Computed values

Task: estimate the the learned potential PET-MAD (at r²SCAN+rVV10's structures) result for Ta$_{7}$Nb$_{2}$Bi (C2/m).
Answer: formation energy calculated with a machine-learned force field (MLFF) 0.025 eV/atom, ML-potential energy difference with respect to the mixture or the alternative candidate 26 meV per atom and machine-learned force field (MLFF) pressure in the DFT-optimised unit cell 2.1 GPa

Q: What does the learned potential PET-MAD (at r²SCAN's structures) give for Rh$_{7}$Ga$_{8}$ (Pm$\bar{3}$m)?
A: The formation energy calculated with a machine-learned force field (MLFF) is -0.708 eV/atom, the ML-potential energy above hull E$_{hull}$ (own composition excluded from the hull) is 8 meV per atom and the machine-learned force field (MLFF) pressure in the DFT-optimised unit cell is -0.4 GPa.